At the PET-OMat-S (machine-learned potential) level, AlNi$_{4}$Nb [F$\bar{4}$3m] shows a mean atomic volume of 12 A^3/atom.

According to DFT (PBEsol), ordered In$_{0.6}$Al$_{0.2}$Ga$_{0.2}$Sb$_{0.2}$As$_{0.8}$ [Cm] has a formation energy of -0.2 eV atom⁻¹.

According to r2SCAN meta-GGA, CsI$_{2}$Br(0 0 1) [Pnma] (thickness t = 14.5 Å) has an ionization potential (IP) of 6.3 eV.

At the HISS level, In$_{3}$NP$_{2}$(1 1 0) [Cmc2$_{1}$] (thickness t = 7.7 Å) shows an ionization potential (IP) of 6.0 eV.

At the DFT (PBEsol) level, neutral $\mathrm{Ge_{Ga}}$ in GaV$_{5}$Ge$_{2}$ [C2/c] (32-atom supercell, referenced to the pure elements) shows a formation enthalpy of -0.4 eV.

According to GLLB-SC, a two-dimensional structure of SnGa$_{2}$I$_{6}$ [R3] (thickness of 2 layers) (remark: doubtful) has a m$_{e}$* of 0.50 m₀.

At the HSE06 hybrid DFT level, the (010) surface of Sr3Mg2Al4 [C2/m] (4.8 Å film) (remark: doubtful: it includes the strain energy of another functional's geometry) shows a γ$_{surf}$ of 0.6 J/m2.

According to r2SCAN meta-GGA, Se substituting for Sn in chalcopyrite ZnSnP2 [I-42d] (1 in 10) has an energy of substitution of 2.6 eV.

At the PET-OMat-S (machine-learned potential) level, AgNiCa$_{2}$C [P4/mmm] shows a G$_{VRH}$ of 36.10 GPa, a Hill-averaged Young's modulus of 91.76 GPa, an elastic constant C$_{11}$ of 121.8 GPa, an elastic constant C$_{12}$ of 20.22 GPa, an elastic constant C$_{13}$ of 23.79 GPa and an elastic constant C$_{33}$ of 255.3 GPa.

According to HSE06 hybrid DFT, $\mathrm{Cd_{Hg}}$ in GaHg$_{2}$CuSe$_{4}$ [I$\bar{4}$2m] (1 of 8 replaced) (remark: doubtful: it includes the strain energy of another functional's geometry) has an energy of substitution of -0.9 eV.

According to r2SCAN meta-GGA, ordered In$_{0.25}$Al$_{0.75}$P$_{0.25}$As$_{0.75}$ [P3m1] has a mean atomic volume of 24 A^3/atom.

According to HSE06 hybrid DFT, La2GaAl7 [P4mm] has a DOS within ~0.4 eV of E$_{F}$ of 0.372 states/eV per atom.

According to r2SCAN meta-GGA, LaLiGe$_{2}$(0 0 1) [Pnma] (thickness t = 16.2 Å) has an average nearest-neighbor distance of 2.701 angstrom, a distance between the top and bottom atomic planes of the slab of 15.04 angstrom and a minimum nearest-neighbour distance of 2.530 angstrom.

At the HSE06 hybrid DFT level, ScYO$_{3}$(10$\bar{1}$1) [R$\bar{3}$] (thickness t = 13.6 Å) shows an average nearest-neighbor distance of 2.068 angstrom, a distance between the top and bottom atomic planes of the slab of 12.97 angstrom and a minimum nearest-neighbour distance of 1.928 angstrom.

At the HSE06 hybrid DFT level, neutral $\mathrm{Va_{Te}}$ (site 3 of 4) in ordered Mg$_{0.125}$Cd$_{0.875}$Te [Fmm2] (32-atom supercell, referenced to the pure elements) shows a formation enthalpy of 3.0 eV.

According to DFT-LDA, the (110) surface of Ni5As [C2/m] (12.2 Å film) has a DOS within ~0.2 eV of E$_{F}$ of 1.407 states/eV per atom.

According to DFT (PBEsol), neutral $\mathrm{Mo_{Ru}}$ in RuMoNb$_{2}$ [P4/mmm] (32-site supercell) has a DOS within ~0.4 eV of E$_{F}$ of 0.533 states/eV per atom.

At the SG4 level, Sn substituting for Al in Sc3Zn8Al [R3m] (1 in 4) (remark: doubtful: it includes the strain energy of another functional's geometry) shows an energy of substitution of 0.0 eV.

At the r2SCAN meta-GGA level, Sc$_{2}$S$_{2}$Se [Immm] shows a calculated direct band gap of 1.912 eV.

At the HSE06 hybrid DFT level, neutral $\mathrm{N_{i}}$ in monoclinic V$_{6}$C$_{5}$ [C2/m] (33-site supercell) shows a DOS within ~0.4 eV of E$_{F}$ of 0.367 states/eV per atom.

At the HSE06+D3(BJ) level, a two-dimensional structure of FeMnS$_{2}$ [P$\bar{4}$m2] (thickness of 2 layers) shows a DOS within ~0.2 eV of E$_{F}$ of 0.338 states/eV per atom, a near-E$_{F}$ spin polarization of 98.70 % and a maximum atom-resolved spin moment of 3.920 Bohr magnetons.

At the HSE06 hybrid DFT level, CoIr$_{2}$Zr [C2/m] (remark: doubtful: a missing or small moment may come from starting with too little spin, or none) shows a DOS within ~0.4 eV of E$_{F}$ of 0.504 states/eV per atom.

At the PET-OMAD-S (machine-learned potential) level, Ga$_{2}$Zn$_{3}$AlCu$_{10}$ [Amm2] shows a formation energy of -0.1 eV atom⁻¹.

At the HSE06 hybrid DFT level, $\mathrm{Te_{B}}$ in YB$_{6}$ [Pm$\bar{3}$m] (1 of 24 replaced) shows an energy of substitution of 6.9 eV.